Relaxed structures from a DFT study of a Ga vacancy near the interface of pseudomorphic Al0.5Ga0.5N on GaN(0001)

They can include metastable forms and reference structures, such as a clean host or a free molecule. Learned potentials proposed many of the starting structures, and made any amorphous part.

A periodic cell (Al40Ga119N160, charge -1), relaxed in r2SCAN:
319
Lattice="12.7344 0 0 0 11.0283 0 0 0 25.6158" pbc="T T T"
N 0.002 1.843 0.731
N 3.183 1.833 0.671
N 6.361 1.838 0.719
N 9.544 1.841 0.686
N 1.584 4.602 0.667
N 4.774 4.597 0.721
N 7.957 4.601 0.672
N 11.142 4.598 0.728
N 3.176 7.353 0.711
N 6.371 7.352 0.668
N 9.552 7.357 0.729
N 12.728 7.355 0.681
N 1.592 10.112 0.729
N 4.771 10.104 0.684
N 7.957 10.113 0.73
N 11.139 10.114 0.684
Ga 4.766 0.917 1.344
Ga 11.134 0.923 1.345
Ga 9.535 3.681 1.347
Ga 1.587 6.43 1.341
Ga 7.949 6.43 1.342
Ga 6.358 9.178 1.348
Ga 12.728 9.19 1.343
Ga 1.603 0.928 1.362
Ga 7.952 0.929 1.361
Ga 0.012 3.687 1.358
Ga 3.18 3.679 1.361
Ga 6.36 3.688 1.379
Ga 4.778 6.431 1.371
Ga 11.146 6.439 1.355
Ga 3.187 9.184 1.361
Ga 9.553 9.198 1.356
N 3.013 3.588 3.237
N 4.776 6.608 3.24
N 1.579 0.904 3.312
N 4.769 0.909 3.301
N 7.962 0.911 3.312
N 11.138 0.922 3.303
N 6.531 3.591 3.258
N 9.567 3.683 3.304
N 12.72 3.684 3.31
N 1.578 6.438 3.297
N 7.966 6.438 3.3
N 11.143 6.44 3.309
N 3.169 9.197 3.311
N 6.375 9.198 3.304
N 9.557 9.193 3.309
N 12.724 9.189 3.301
Ga 0.002 1.846 3.934
Ga 6.345 1.849 3.947
Ga 9.543 1.846 3.937
Ga 3.192 1.854 3.943
Ga 1.612 4.607 3.947
Ga 11.142 4.606 3.944
Ga 3.188 7.328 3.937
Ga 6.359 7.328 3.942
Ga 0.001 7.354 3.941
Ga 9.549 7.354 3.939
Ga 1.583 10.106 3.941
Ga 4.771 10.1 3.936
Ga 7.959 10.105 3.942
Ga 11.142 10.114 3.941
Ga 7.944 4.606 3.951
N 3.179 1.827 5.899
N 6.369 1.825 5.902
N 9.551 1.838 5.898
N 12.732 1.839 5.896
N 1.585 4.597 5.902
N 7.97 4.596 5.905
N 11.143 4.597 5.902
N -0.001 7.352 5.901
N 3.178 7.353 5.897
N 6.374 7.354 5.899
N 9.552 7.352 5.899
N 1.587 10.106 5.9
N 4.774 10.105 5.898
N 7.962 10.106 5.9
N 11.142 10.11 5.899
N 4.78 4.583 6.083
Ga 1.591 0.918 6.525
Ga 4.773 0.919 6.527
Ga 7.957 0.917 6.527
Ga 11.142 0.921 6.526
Ga 0.003 3.677 6.527
Ga 3.197 3.679 6.501
Ga 6.358 3.677 6.507
Ga 9.55 3.677 6.529
Ga 1.597 6.43 6.528
Ga 4.776 6.412 6.495
Ga 7.955 6.43 6.53
Ga 11.142 6.433 6.53
Ga -0.001 9.188 6.529
Ga 3.183 9.184 6.524
Ga 6.365 9.185 6.525
Ga 9.55 9.188 6.529
N 1.587 0.914 8.49
N 4.775 0.915 8.49
N 7.962 0.913 8.491
N 11.142 0.917 8.487
N 3.166 3.663 8.497
N 6.386 3.662 8.504
N 9.555 3.674 8.49
N 12.73 3.674 8.491
N 1.59 6.432 8.49
N 4.775 6.448 8.496
N 7.96 6.432 8.491
N 11.142 6.431 8.493
N 3.18 9.191 8.489
N 6.369 9.191 8.487
N 9.552 9.187 8.491
N 12.732 9.187 8.489
Ga 3.182 1.836 9.114
Ga 6.368 1.834 9.118
Ga 9.551 1.837 9.115
Ga 12.733 1.836 9.117
Ga 1.593 4.591 9.115
Ga 4.775 4.59 9.073
Ga 7.961 4.591 9.117
Ga 11.142 4.592 9.119
Ga 0.002 7.35 9.117
Ga 9.549 7.349 9.12
Ga 3.185 7.35 9.116
Ga 6.365 7.351 9.113
Ga 1.59 10.106 9.117
Ga 4.776 10.107 9.113
Ga 7.958 10.106 9.118
Ga 11.143 10.108 9.116
N 3.184 1.834 11.078
N 6.365 1.83 11.084
N 9.553 1.837 11.076
N 12.731 1.835 11.081
N 1.591 4.596 11.078
N 4.772 4.591 11.064
N 7.964 4.596 11.079
N 11.14 4.592 11.083
N 3.178 7.35 11.082
N 9.549 7.35 11.083
N 0 7.352 11.077
N 6.371 7.353 11.077
N 1.588 10.106 11.081
N 4.777 10.107 11.075
N 7.957 10.105 11.082
N 11.144 10.109 11.076
Ga 1.592 0.918 11.703
Ga 4.772 0.914 11.713
Ga 7.96 0.918 11.704
Ga 11.14 0.917 11.714
Ga 0.001 3.675 11.704
Ga 3.185 3.675 11.703
Ga 6.364 3.677 11.693
Ga 9.548 3.673 11.715
Ga 1.589 6.43 11.713
Ga 4.776 6.427 11.692
Ga 7.956 6.431 11.714
Ga 11.143 6.432 11.704
Ga 3.184 9.188 11.702
Ga 6.364 9.186 11.713
Ga 9.551 9.189 11.704
Ga 12.732 9.187 11.714
N 1.622 0.936 13.66
N 4.743 0.899 13.684
N 7.991 0.936 13.66
N 11.111 0.899 13.684
N 0.03 3.693 13.66
N 3.152 3.657 13.679
N 6.398 3.693 13.655
N 9.52 3.656 13.685
N 1.559 6.414 13.684
N 4.806 6.45 13.654
N 7.928 6.414 13.684
N 11.173 6.45 13.661
N 3.214 9.208 13.659
N 6.335 9.171 13.684
N 9.582 9.208 13.66
N 12.702 9.171 13.684
Ga 0 1.837 14.274
Al 3.183 1.838 14.259
Ga 6.367 1.839 14.27
Al 9.55 1.837 14.262
Al 1.592 4.594 14.259
Ga 4.776 4.595 14.268
Al 7.957 4.593 14.259
Ga 11.143 4.595 14.274
Al 0 7.351 14.262
Ga 3.185 7.351 14.27
Al 6.366 7.35 14.259
Ga 9.551 7.352 14.274
Ga 1.592 10.109 14.273
Al 4.775 10.108 14.261
Ga 7.959 10.109 14.274
Al 11.142 10.108 14.262
N 3.149 1.818 16.156
N 9.517 1.818 16.158
N 0.028 1.855 16.234
N 6.396 1.855 16.232
N 1.558 4.575 16.156
N 4.804 4.612 16.23
N 7.925 4.575 16.156
N 11.171 4.612 16.234
N 6.333 7.332 16.156
N 12.7 7.333 16.158
N 3.212 7.369 16.231
N 9.579 7.369 16.234
N 1.62 10.126 16.233
N 4.741 10.089 16.157
N 7.988 10.126 16.233
N 11.108 10.09 16.158
Al 1.595 0.921 16.797
Ga 4.766 0.914 16.8
Al 7.962 0.921 16.797
Ga 11.133 0.914 16.803
Al 0.003 3.678 16.797
Ga 3.175 3.671 16.8
Al 6.37 3.678 16.795
Ga 9.541 3.671 16.802
Ga 1.583 6.428 16.801
Al 4.778 6.435 16.795
Ga 7.949 6.428 16.801
Al 11.146 6.435 16.798
Al 3.187 9.192 16.796
Ga 6.358 9.185 16.801
Al 9.554 9.193 16.798
Ga 12.725 9.185 16.802
N 1.625 0.939 18.69
N 7.993 0.939 18.69
N 0.033 3.696 18.69
N 6.401 3.696 18.689
N 4.809 6.454 18.688
N 11.176 6.454 18.69
N 3.217 9.211 18.689
N 9.585 9.211 18.691
N 4.742 0.9 18.759
N 11.109 0.9 18.761
N 3.15 3.657 18.759
N 9.517 3.657 18.76
N 1.558 6.415 18.759
N 7.926 6.415 18.759
N 6.334 9.172 18.759
N 12.7 9.172 18.761
Ga 0.006 1.842 19.334
Al 3.177 1.835 19.331
Ga 6.373 1.843 19.332
Al 9.544 1.835 19.332
Al 1.586 4.592 19.331
Ga 4.782 4.599 19.331
Al 7.953 4.592 19.331
Ga 11.148 4.6 19.333
Al 6.361 7.35 19.33
Al 12.728 7.35 19.331
Ga 3.19 7.357 19.331
Ga 9.557 7.357 19.333
Ga 1.598 10.114 19.333
Al 4.769 10.107 19.33
Ga 7.965 10.114 19.334
Al 11.136 10.107 19.334
N 3.146 1.817 21.22
N 9.514 1.818 21.222
N 1.554 4.574 21.219
N 7.922 4.575 21.22
N 6.33 7.332 21.219
N 12.695 7.333 21.221
N 4.738 10.089 21.219
N 11.105 10.09 21.224
N 0.029 1.857 21.292
N 6.397 1.856 21.29
N 4.805 4.614 21.288
N 11.172 4.614 21.291
N 3.213 7.371 21.289
N 9.581 7.372 21.291
N 1.621 10.128 21.291
N 7.989 10.128 21.292
Al 1.594 0.922 21.867
Ga 4.764 0.913 21.865
Al 7.962 0.923 21.868
Ga 11.131 0.915 21.869
Al 0.002 3.679 21.866
Ga 3.173 3.671 21.864
Al 6.37 3.679 21.865
Ga 9.54 3.672 21.867
Ga 1.58 6.429 21.863
Al 4.778 6.436 21.864
Ga 7.948 6.429 21.863
Al 11.145 6.437 21.867
Al 3.187 9.194 21.866
Ga 6.356 9.186 21.866
Al 9.553 9.194 21.869
Ga 12.723 9.186 21.868
N 1.624 0.941 23.757
N 4.739 0.898 23.816
N 7.993 0.941 23.758
N 11.105 0.902 23.825
N 0.032 3.698 23.756
N 3.147 3.657 23.815
N 6.401 3.698 23.753
N 9.514 3.657 23.82
N 1.552 6.416 23.813
N 7.924 6.415 23.814
N 4.809 6.454 23.752
N 11.176 6.456 23.758
N 3.217 9.214 23.755
N 6.33 9.172 23.819
N 9.584 9.213 23.76
N 12.697 9.173 23.823
Ga 0.005 1.844 24.399
Al 3.18 1.837 24.4
Ga 6.368 1.843 24.395
Al 9.543 1.839 24.407
Al 1.587 4.596 24.398
Ga 4.779 4.598 24.396
Al 7.952 4.596 24.401
Ga 11.146 4.599 24.398
Ga 3.186 7.355 24.391
Al 6.363 7.35 24.398
Ga 9.553 7.356 24.397
Al 12.73 7.352 24.403
Ga 1.597 10.114 24.399
Al 4.77 10.107 24.405
Ga 7.96 10.114 24.399
Al 11.137 10.11 24.405

A periodic cell (Al40Ga119N160, charge +1), relaxed in r2SCAN:
319
Lattice="12.7344 0 0 0 11.0283 0 0 0 25.6158" pbc="T T T"
N 0.015 1.837 0.73
N 3.196 1.845 0.695
N 6.389 1.832 0.741
N 9.565 1.828 0.676
N 1.614 4.593 0.696
N 7.974 4.582 0.691
N 11.161 4.593 0.725
N 0.003 7.349 0.683
N 3.2 7.34 0.744
N 6.362 7.338 0.695
N 9.554 7.344 0.729
N 1.603 10.107 0.731
N 4.782 10.108 0.69
N 7.967 10.099 0.726
N 11.146 10.101 0.681
N 4.822 4.571 0.785
Ga 1.611 0.923 1.348
Ga 4.776 0.917 1.332
Ga 7.988 0.906 1.336
Ga 11.154 0.909 1.328
Ga 0.024 3.679 1.348
Ga 9.572 3.661 1.323
Ga 1.592 6.43 1.338
Ga 7.953 6.426 1.329
Ga 11.154 6.433 1.341
Ga 0.002 9.184 1.33
Ga 6.365 9.177 1.334
Ga 9.562 9.184 1.342
Ga 3.207 3.681 1.398
Ga 6.414 3.657 1.385
Ga 4.786 6.407 1.412
Ga 3.197 9.186 1.351
N 1.599 0.919 3.307
N 7.979 0.919 3.293
N 11.151 0.908 3.292
N 4.811 0.967 3.298
N 3.113 3.655 3.322
N 9.549 3.664 3.284
N 12.72 3.684 3.306
N 1.574 6.448 3.303
N 7.925 6.377 3.295
N 11.132 6.435 3.299
N 4.76 6.502 3.333
N 3.188 9.219 3.31
N 6.373 9.193 3.298
N 9.543 9.173 3.303
N 12.728 9.189 3.294
Ga 6.415 1.944 3.841
Ga 7.876 4.497 3.838
Ga 0.006 1.843 3.916
Ga 9.57 1.831 3.913
Ga 3.194 1.86 3.916
Ga 1.591 4.611 3.917
Ga 11.129 4.601 3.913
Ga 6.352 7.339 3.916
Ga 9.527 7.324 3.917
Ga 3.173 7.358 3.915
Ga 12.721 7.357 3.926
Ga 1.585 10.114 3.917
Ga 4.791 10.132 3.918
Ga 7.957 10.109 3.914
Ga 11.138 10.1 3.923
N 4.814 4.579 4.431
N 4.66 4.667 5.625
N 6.356 1.86 5.835
N 7.927 4.595 5.833
N 3.176 1.835 5.888
N 9.546 1.844 5.877
N 12.724 1.847 5.884
N 1.557 4.618 5.891
N 11.121 4.609 5.878
N 3.148 7.376 5.89
N 6.365 7.365 5.887
N 9.53 7.35 5.88
N 12.715 7.36 5.889
N 1.573 10.116 5.884
N 4.771 10.123 5.884
N 7.954 10.115 5.878
N 11.13 10.112 5.885
Ga 1.563 0.909 6.52
Ga 4.771 0.927 6.509
Ga 7.968 0.911 6.5
Ga 11.136 0.918 6.517
Ga 3.009 3.602 6.549
Ga 9.554 3.678 6.499
Ga 12.692 3.68 6.519
Ga 7.95 6.436 6.508
Ga 11.126 6.444 6.52
Ga 1.562 6.453 6.533
Ga 3.162 9.229 6.519
Ga 6.368 9.219 6.518
Ga 9.544 9.189 6.516
Ga 12.718 9.195 6.522
Ga 6.527 3.582 6.581
Ga 4.752 6.623 6.55
N 1.583 0.927 8.477
N 4.771 0.928 8.464
N 7.943 0.929 8.46
N 11.131 0.925 8.472
N 3.177 3.688 8.456
N 6.348 3.686 8.469
N 9.531 3.684 8.458
N 12.721 3.682 8.476
N 1.578 6.442 8.482
N 4.762 6.434 8.458
N 7.948 6.433 8.463
N 11.13 6.439 8.477
N 3.175 9.199 8.476
N 6.358 9.195 8.471
N 9.539 9.195 8.473
N 12.724 9.198 8.477
Ga 3.178 1.832 9.116
Ga 6.355 1.824 9.128
Ga 9.542 1.844 9.107
Ga 12.72 1.842 9.118
Ga 1.567 4.611 9.121
Ga 4.756 4.605 9.117
Ga 7.964 4.613 9.126
Ga 11.127 4.602 9.115
Ga 3.158 7.366 9.124
Ga 6.371 7.362 9.115
Ga 9.541 7.359 9.115
Ga 12.717 7.363 9.119
Ga 1.578 10.115 9.12
Ga 4.768 10.114 9.114
Ga 7.952 10.115 9.113
Ga 11.133 10.116 9.114
N 3.18 1.846 11.06
N 6.357 1.843 11.07
N 9.544 1.844 11.059
N 12.724 1.841 11.071
N 1.588 4.599 11.064
N 4.765 4.599 11.058
N 7.951 4.6 11.064
N 11.13 4.597 11.068
N 3.176 7.355 11.069
N 6.36 7.356 11.059
N 9.538 7.354 11.068
N 12.728 7.357 11.069
N 1.583 10.113 11.072
N 4.771 10.117 11.063
N 7.949 10.114 11.066
N 11.136 10.115 11.065
Ga 1.585 0.924 11.706
Ga 4.766 0.921 11.719
Ga 7.956 0.923 11.707
Ga 11.132 0.921 11.715
Ga 3.173 3.679 11.718
Ga 6.36 3.682 11.709
Ga 9.543 3.676 11.718
Ga 12.726 3.68 11.706
Ga 1.581 6.437 11.718
Ga 4.77 6.44 11.708
Ga 7.95 6.438 11.719
Ga 11.134 6.438 11.706
Ga 3.178 9.198 11.707
Ga 6.359 9.195 11.715
Ga 9.545 9.196 11.705
Ga 12.724 9.194 11.718
N 1.621 0.941 13.653
N 4.741 0.904 13.677
N 7.986 0.941 13.653
N 11.107 0.904 13.677
N 0.028 3.698 13.653
N 3.15 3.661 13.675
N 6.393 3.698 13.652
N 9.514 3.661 13.677
N 1.557 6.418 13.677
N 7.923 6.417 13.677
N 4.803 6.453 13.652
N 11.169 6.454 13.654
N 3.212 9.211 13.654
N 6.332 9.174 13.675
N 9.578 9.211 13.653
N 12.7 9.175 13.679
Al 3.18 1.841 14.268
Ga 6.365 1.841 14.281
Al 9.548 1.84 14.267
Ga 12.732 1.841 14.279
Al 1.588 4.598 14.267
Ga 4.773 4.599 14.282
Al 7.955 4.598 14.267
Ga 11.14 4.599 14.28
Ga 3.181 7.356 14.28
Al 6.364 7.355 14.267
Ga 9.549 7.356 14.28
Al 12.73 7.355 14.266
Ga 1.59 10.113 14.28
Al 4.772 10.111 14.267
Ga 7.957 10.112 14.279
Al 11.139 10.112 14.266
N 3.151 1.82 16.159
N 9.517 1.82 16.159
N 0.03 1.856 16.233
N 6.396 1.857 16.234
N 1.559 4.577 16.158
N 4.805 4.613 16.234
N 7.925 4.577 16.159
N 11.172 4.613 16.234
N 6.333 7.334 16.158
N 12.701 7.334 16.158
N 3.213 7.37 16.234
N 9.579 7.37 16.234
N 1.622 10.128 16.234
N 4.742 10.091 16.159
N 7.987 10.127 16.234
N 11.109 10.091 16.158
Al 1.597 0.923 16.805
Ga 4.767 0.915 16.811
Al 7.963 0.922 16.805
Ga 11.134 0.915 16.809
Al 0.005 3.68 16.804
Ga 3.175 3.672 16.811
Al 6.372 3.68 16.806
Ga 9.542 3.672 16.809
Ga 1.584 6.429 16.81
Al 4.78 6.437 16.806
Ga 7.95 6.429 16.81
Al 11.147 6.437 16.804
Al 3.188 9.194 16.805
Ga 6.358 9.186 16.81
Al 9.555 9.194 16.804
Ga 12.726 9.186 16.808
N 1.631 0.939 18.697
N 7.996 0.938 18.697
N 0.039 3.696 18.697
N 6.405 3.695 18.698
N 4.813 6.452 18.697
N 11.18 6.453 18.696
N 3.222 9.209 18.697
N 9.588 9.21 18.696
N 4.746 0.899 18.768
N 11.114 0.9 18.766
N 3.155 3.657 18.767
N 9.521 3.657 18.767
N 1.563 6.413 18.767
N 7.928 6.413 18.767
N 6.337 9.17 18.768
N 12.706 9.171 18.766
Ga 0.012 1.842 19.339
Al 3.183 1.835 19.34
Ga 6.377 1.841 19.34
Al 9.549 1.834 19.337
Al 1.592 4.591 19.34
Ga 4.786 4.599 19.341
Al 7.957 4.591 19.339
Ga 11.154 4.598 19.339
Al -0.001 7.348 19.338
Al 6.364 7.348 19.34
Ga 3.195 7.355 19.342
Ga 9.561 7.355 19.338
Ga 1.603 10.113 19.34
Al 4.773 10.105 19.34
Ga 7.969 10.112 19.339
Al 11.141 10.105 19.336
N 3.156 1.818 21.233
N 9.521 1.815 21.23
N 1.566 4.572 21.232
N 7.929 4.572 21.232
N 6.335 7.327 21.234
N 12.706 7.329 21.23
N 4.745 10.087 21.233
N 11.113 10.086 21.228
N 0.039 1.854 21.3
N 6.404 1.854 21.302
N 4.814 4.61 21.302
N 11.182 4.61 21.3
N 3.222 7.367 21.304
N 9.586 7.366 21.3
N 1.63 10.125 21.301
N 7.994 10.124 21.301
Al 1.605 0.92 21.872
Ga 4.772 0.912 21.872
Al 7.969 0.918 21.868
Ga 11.142 0.911 21.865
Al 0.015 3.677 21.871
Ga 3.185 3.671 21.877
Al 6.377 3.676 21.871
Ga 9.549 3.668 21.866
Ga 1.59 6.425 21.872
Al 4.785 6.429 21.878
Ga 7.954 6.425 21.87
Al 11.153 6.434 21.868
Al 3.194 9.188 21.874
Ga 6.362 9.181 21.871
Al 9.561 9.189 21.867
Ga 12.732 9.183 21.867
N 1.641 0.939 23.768
N 4.751 0.898 23.836
N 8.003 0.935 23.766
N 11.12 0.895 23.825
N 0.051 3.695 23.767
N 3.167 3.658 23.84
N 6.412 3.692 23.77
N 9.527 3.652 23.828
N 1.567 6.41 23.833
N 4.818 6.439 23.777
N 7.929 6.406 23.834
N 11.186 6.452 23.763
N 3.229 9.204 23.77
N 6.338 9.162 23.832
N 9.594 9.206 23.763
N 12.709 9.168 23.827
Ga 0.017 1.838 24.391
Al 3.191 1.839 24.412
Ga 6.383 1.839 24.389
Al 9.561 1.83 24.393
Al 1.605 4.591 24.412
Ga 4.798 4.589 24.422
Al 7.965 4.586 24.397
Ga 11.161 4.595 24.387
Al 0.006 7.348 24.399
Ga 3.199 7.347 24.405
Al 6.365 7.342 24.411
Ga 9.562 7.35 24.389
Ga 1.606 10.109 24.393
Al 4.78 10.104 24.404
Ga 7.97 10.104 24.387
Al 11.148 10.103 24.396

A periodic cell (Al40Ga119N160, charge +1), relaxed in r2SCAN:
319
Lattice="12.7344 0 0 0 11.0283 0 0 0 25.6158" pbc="T T T"
N 3.16 1.827 0.691
N 6.353 1.849 0.742
N 9.534 1.836 0.685
N 12.718 1.83 0.721
N 1.57 4.583 0.689
N 7.929 4.593 0.697
N 11.126 4.593 0.725
N 3.186 7.341 0.74
N 6.349 7.339 0.698
N 12.729 7.342 0.684
N 9.546 7.351 0.729
N 1.585 10.098 0.726
N 4.764 10.108 0.69
N 7.95 10.108 0.731
N 11.134 10.102 0.681
N 4.731 4.573 0.783
Ga 1.571 0.905 1.336
Ga 4.763 0.916 1.332
Ga 7.948 0.924 1.349
Ga 11.119 0.909 1.328
Ga 9.524 3.673 1.336
Ga 12.71 3.667 1.336
Ga 1.586 6.426 1.329
Ga 7.946 6.43 1.338
Ga 11.14 6.433 1.341
Ga 3.183 9.183 1.347
Ga 6.352 9.181 1.338
Ga 9.547 9.191 1.343
Ga 12.721 9.178 1.33
Ga 3.135 3.649 1.355
Ga 6.339 3.689 1.413
Ga 4.773 6.409 1.412
N 1.574 0.919 3.293
N 7.953 0.922 3.308
N 11.128 0.908 3.292
N 4.733 0.97 3.298
N -0.001 3.666 3.293
N 6.429 3.661 3.335
N 9.562 3.683 3.299
N 1.621 6.375 3.295
N 7.971 6.449 3.304
N 11.155 6.435 3.299
N 4.794 6.505 3.333
N 0.006 9.17 3.295
N 3.176 9.195 3.306
N 6.361 9.22 3.302
N 9.555 9.192 3.302
Ga 3.133 1.952 3.844
Ga 1.673 4.496 3.842
Ga 9.543 1.845 3.92
Ga 12.714 1.83 3.91
Ga 6.354 1.86 3.914
Ga 7.959 4.613 3.92
Ga 11.152 4.601 3.914
Ga 0.022 7.325 3.921
Ga 3.198 7.338 3.913
Ga 6.376 7.362 3.919
Ga 9.563 7.357 3.923
Ga 1.59 10.109 3.914
Ga 4.758 10.134 3.918
Ga 7.963 10.116 3.917
Ga 11.147 10.101 3.924
N 4.737 4.576 4.432
N 4.891 4.663 5.628
N 3.192 1.861 5.837
N 1.622 4.596 5.836
N 0.003 1.844 5.875
N 6.373 1.835 5.888
N 9.559 1.848 5.887
N 7.993 4.619 5.893
N 11.161 4.609 5.879
N 0.019 7.351 5.882
N 3.184 7.364 5.886
N 6.4 7.377 5.892
N 9.568 7.36 5.888
N 1.595 10.115 5.878
N 4.778 10.124 5.884
N 7.976 10.117 5.885
N 11.154 10.112 5.885
Ga 1.58 0.912 6.5
Ga 4.777 0.928 6.509
Ga 7.985 0.91 6.521
Ga 11.148 0.919 6.517
Ga 9.591 3.681 6.52
Ga 12.729 3.677 6.5
Ga 1.599 6.436 6.509
Ga 11.157 6.444 6.521
Ga 7.988 6.454 6.533
Ga 4.796 6.622 6.55
Ga 0.005 9.19 6.516
Ga 3.18 9.219 6.518
Ga 6.386 9.23 6.52
Ga 9.565 9.195 6.522
Ga 3.025 3.584 6.579
Ga 6.539 3.603 6.55
N 1.605 0.93 8.46
N 4.777 0.928 8.464
N 7.965 0.928 8.477
N 11.152 0.926 8.472
N 0.017 3.684 8.461
N 3.201 3.687 8.466
N 6.372 3.688 8.458
N 9.562 3.682 8.474
N 1.601 6.433 8.464
N 4.786 6.434 8.458
N 7.971 6.443 8.482
N 11.152 6.439 8.477
N 0.009 9.196 8.472
N 3.191 9.194 8.474
N 6.373 9.2 8.474
N 9.558 9.198 8.48
Ga 0.006 1.843 9.11
Ga 3.194 1.827 9.126
Ga 6.37 1.831 9.119
Ga 9.563 1.843 9.116
Ga 1.587 4.613 9.126
Ga 4.791 4.605 9.117
Ga 7.983 4.611 9.122
Ga 11.154 4.602 9.116
Ga 0.008 7.361 9.113
Ga 3.178 7.361 9.118
Ga 6.391 7.367 9.121
Ga 9.565 7.363 9.122
Ga 1.595 10.115 9.113
Ga 4.782 10.115 9.114
Ga 7.969 10.115 9.121
Ga 11.152 10.116 9.114
N 0.004 1.842 11.064
N 3.191 1.846 11.064
N 6.368 1.844 11.066
N 9.558 1.844 11.066
N 1.602 4.6 11.064
N 4.779 4.599 11.058
N 7.965 4.6 11.064
N 11.148 4.597 11.069
N 0.01 7.357 11.063
N 3.188 7.354 11.065
N 6.372 7.358 11.064
N 9.555 7.355 11.074
N 1.595 10.114 11.066
N 4.782 10.117 11.063
N 7.961 10.113 11.073
N 11.15 10.115 11.065
Ga 1.595 0.924 11.707
Ga 4.779 0.922 11.719
Ga 7.966 0.924 11.706
Ga 11.146 0.922 11.715
Ga 0.005 3.679 11.707
Ga 3.187 3.68 11.719
Ga 6.374 3.681 11.708
Ga 9.556 3.678 11.717
Ga 1.594 6.438 11.719
Ga 4.781 6.44 11.708
Ga 7.963 6.438 11.719
Ga 11.151 6.438 11.706
Ga 0.003 9.194 11.716
Ga 3.189 9.197 11.704
Ga 6.369 9.196 11.718
Ga 9.558 9.196 11.708
N 1.626 0.941 13.653
N 4.746 0.904 13.677
N 7.991 0.941 13.653
N 11.114 0.904 13.677
N 0.034 3.697 13.654
N 3.156 3.661 13.676
N 6.399 3.698 13.652
N 9.521 3.662 13.677
N 1.563 6.418 13.677
N 7.929 6.418 13.677
N 4.808 6.453 13.652
N 11.177 6.454 13.654
N 3.217 9.211 13.652
N 6.337 9.175 13.678
N 9.584 9.212 13.655
N 12.706 9.175 13.677
Ga 0.003 1.841 14.28
Al 3.185 1.84 14.267
Ga 6.37 1.842 14.281
Al 9.552 1.841 14.266
Al 1.593 4.598 14.267
Ga 4.779 4.599 14.282
Al 7.961 4.598 14.267
Ga 11.146 4.599 14.28
Al 0.002 7.355 14.267
Ga 3.187 7.356 14.28
Al 6.369 7.355 14.267
Ga 9.554 7.356 14.279
Ga 1.595 10.112 14.279
Al 4.776 10.111 14.267
Ga 7.962 10.113 14.279
Al 11.144 10.112 14.266
N 3.149 1.82 16.159
N 9.516 1.82 16.158
N 0.028 1.856 16.234
N 6.395 1.857 16.234
N 1.558 4.577 16.159
N 4.803 4.613 16.234
N 7.924 4.577 16.158
N 11.171 4.613 16.234
N 6.332 7.334 16.159
N 12.7 7.334 16.159
N 3.212 7.37 16.234
N 9.579 7.37 16.234
N 1.621 10.127 16.233
N 4.741 10.091 16.159
N 7.986 10.128 16.234
N 11.108 10.091 16.158
Al 1.595 0.922 16.805
Ga 4.765 0.915 16.81
Al 7.961 0.923 16.805
Ga 11.132 0.915 16.809
Al 0.003 3.68 16.805
Ga 3.174 3.672 16.811
Al 6.37 3.68 16.805
Ga 9.54 3.672 16.809
Ga 1.582 6.429 16.81
Al 4.778 6.437 16.805
Ga 7.949 6.429 16.81
Al 11.145 6.437 16.804
Al 3.187 9.194 16.805
Ga 6.357 9.186 16.81
Al 9.553 9.194 16.803
Ga 12.725 9.186 16.809
N 1.622 0.938 18.697
N 7.988 0.939 18.697
N 0.03 3.696 18.697
N 6.396 3.696 18.697
N 4.806 6.452 18.697
N 11.172 6.453 18.696
N 3.215 9.209 18.697
N 9.58 9.21 18.696
N 4.739 0.899 18.767
N 11.105 0.9 18.766
N 3.147 3.656 18.767
N 9.512 3.657 18.766
N 1.556 6.413 18.767
N 7.921 6.414 18.767
N 6.33 9.17 18.767
N 12.698 9.171 18.766
Ga 0.002 1.841 19.338
Al 3.174 1.834 19.339
Ga 6.369 1.843 19.341
Al 9.54 1.835 19.338
Al 1.582 4.591 19.339
Ga 4.778 4.599 19.341
Al 7.948 4.591 19.34
Ga 11.144 4.598 19.338
Al 6.357 7.348 19.341
Al 12.725 7.348 19.337
Ga 3.187 7.355 19.341
Ga 9.552 7.356 19.339
Ga 1.595 10.112 19.339
Al 4.766 10.105 19.34
Ga 7.961 10.113 19.34
Al 11.132 10.105 19.336
N 3.141 1.815 21.232
N 9.505 1.816 21.23
N 1.549 4.572 21.232
N 7.912 4.572 21.233
N 6.322 7.328 21.233
N 12.693 7.328 21.23
N 4.733 10.087 21.233
N 11.099 10.085 21.228
N 0.023 1.853 21.299
N 6.389 1.856 21.303
N 4.797 4.61 21.302
N 11.164 4.61 21.3
N 3.209 7.366 21.303
N 9.573 7.367 21.3
N 1.617 10.123 21.3
N 7.981 10.126 21.301
Al 1.588 0.918 21.867
Ga 4.759 0.911 21.872
Al 7.953 0.92 21.872
Ga 11.123 0.911 21.865
Ga 3.168 3.669 21.869
Al 6.36 3.678 21.877
Ga 9.53 3.669 21.869
Al 12.729 3.676 21.867
Ga 1.577 6.425 21.87
Al 4.772 6.429 21.878
Ga 7.941 6.425 21.873
Al 11.138 6.433 21.868
Al 3.182 9.188 21.872
Ga 6.35 9.181 21.872
Al 9.546 9.19 21.868
Ga 12.717 9.182 21.865
N 1.617 0.934 23.765
N 4.73 0.897 23.835
N 7.98 0.938 23.768
N 11.094 0.895 23.825
N 0.023 3.693 23.764
N 3.137 3.651 23.834
N 6.383 3.698 23.777
N 9.499 3.654 23.83
N 1.551 6.407 23.832
N 4.802 6.44 23.777
N 7.913 6.41 23.833
N 11.169 6.451 23.764
N 3.213 9.203 23.768
N 6.322 9.163 23.833
N 9.576 9.208 23.764
N 12.691 9.165 23.826
Al 3.168 1.832 24.396
Ga 6.361 1.844 24.404
Al 9.534 1.834 24.4
Ga 12.725 1.835 24.383
Al 1.577 4.586 24.394
Ga 4.761 4.589 24.419
Al 7.938 4.591 24.413
Ga 11.131 4.595 24.387
Ga 3.185 7.347 24.402
Al 6.352 7.343 24.413
Al 12.724 7.345 24.397
Ga 9.545 7.352 24.39
Ga 1.588 10.104 24.387
Al 4.764 10.104 24.404
Ga 7.953 10.109 24.393
Al 11.13 10.103 24.396
